TaTi4C5 (space group #87), 10 GPa by GGA-PBEsol -> density of states within about 0.2 eV of the Fermi level 0.220 states/eV per atom
ZnSbP (space group #160), in the unit cell of HgSbP by TASK -> density of states within about 0.2 eV of the Fermi level 0.355 states/eV per atom, mean Fermi velocity 7.455 10⁵ m/s
Al4Ni5Mo (space group #123), under biaxial strain of +1.5% in the (001) plane by MS2 -> density of states within about 0.2 eV of the Fermi level 0.639 states/eV per atom
epsilon-Ti2N (space group P42/mnm), -1.5% uniaxial strain along [001] by AM05 -> density of states within about 0.2 eV of the Fermi level 0.471 states/eV per atom, energy relative to the unstrained cell 3.733 meV/atom, uniaxial stress, positive in tension -6.494 GPa
fluorite-type Al2Pt (space group #225), +2% strain along the [111] axis, no transverse cell relaxation by GGA-PBEsol -> density of states within about 0.2 eV of the Fermi level 0.398 states/eV per atom, mean Fermi velocity 9.854 10⁵ m/s, energy relative to the unstrained cell 4.516 meV/atom, uniaxial stress, positive in tension 4.070 GPa
IrMo3N (space group #221), in the unit cell of Cr3IrN by AM05 -> density of states within about 0.2 eV of the Fermi level 0.653 states/eV per atom
Sn3Te4 (space group #166), under biaxial strain of +1.5% in the (0001) plane by HSE06 -> density of states within about 0.2 eV of the Fermi level 0.189 states/eV per atom
SmTi2AlN (space group P4/mmm) by GGA-PBEsol -> density of states within about 0.2 eV of the Fermi level 1.863 states/eV per atom, spin polarisation near the Fermi level 58.84 %, largest spin moment on one atom 5.268 μB
In3AgFe2 (space group #123) by optPBE-vdW -> density of states within about 0.2 eV of the Fermi level 0.973 states/eV per atom, spin polarisation near the Fermi level -64.03 %, largest spin moment on one atom 2.278 μB
TiZr3As4 (space group #156), 5 GPa by GGA-PBEsol -> density of states within about 0.2 eV of the Fermi level 0.314 states/eV per atom
Ni7VGe2 (space group #139), 2 GPa by GGA-PBEsol -> density of states within about 0.2 eV of the Fermi level 0.438 states/eV per atom
InNi4Cu (space group #187) by MS-B86bl -> density of states within about 0.2 eV of the Fermi level 0.854 states/eV per atom
Ta2TiNb2C5 (space group #160), 4 GPa by rSCAN -> density of states within about 0.2 eV of the Fermi level 0.293 states/eV per atom
Cu3CrLa2P4 (space group #115) by HSE06 -> density of states within about 0.2 eV of the Fermi level 0.149 states/eV per atom, spin polarisation near the Fermi level -4.90 %, largest spin moment on one atom 3.776 μB
Sn4Au4SrBa (space group #99) by BLYP (remark: doubtful: the k-mesh, or the interpolation on it, may be too coarse) -> density of states within about 0.2 eV of the Fermi level 0.470 states/eV per atom
ZnNaK2F6 (space group #87) by WC (remark: doubtful: the average over energy may be far from the value at the Fermi level itself, and can even change the other way) -> density of states within about 0.2 eV of the Fermi level 0.954 states/eV per atom
TlMg5Ag4 (space group #123), in the unit cell of Ag4Mg5Al by r²SCAN -> density of states within about 0.2 eV of the Fermi level 0.257 states/eV per atom
BiSn3InCu3 (space group #25), 4.5 GPa by SCAN+rVV10 -> density of states within about 0.2 eV of the Fermi level 0.321 states/eV per atom
Hf2ZrCo (space group Cmc21), -2.4% uniaxial strain along [100], other dimensions held by r²SCAN -> density of states within about 0.2 eV of the Fermi level 1.093 states/eV per atom, energy relative to the unstrained cell 5.612 meV/atom, uniaxial stress, positive in tension -4.331 GPa
ZnPbSTe (space group #119), in the unit cell of PbCdSTe by r2SCAN+rVV10 -> density of states within about 0.2 eV of the Fermi level 0.063 states/eV per atom
W2Si3Ge (space group Amm2), -1.2% uniaxial strain along [100] by LAK -> density of states within about 0.2 eV of the Fermi level 0.073 states/eV per atom
RuTa5 (space group #65), +3% shear, axes [010] and [100] by GGA-PBEsol -> density of states within about 0.2 eV of the Fermi level 0.741 states/eV per atom, energy relative to the unstrained cell 3.449 meV/atom, shear stress 2.303 GPa
AuNi3C (space group #221), in the unit cell of Ni3AuO by WC -> density of states within about 0.2 eV of the Fermi level 1.054 states/eV per atom, largest spin moment on one atom 0.000 μB
Mn5Te4 (space group #87) by GGA-PBEsol -> density of states within about 0.2 eV of the Fermi level 0.658 states/eV per atom, spin polarisation near the Fermi level 61.44 %, largest spin moment on one atom 2.091 μB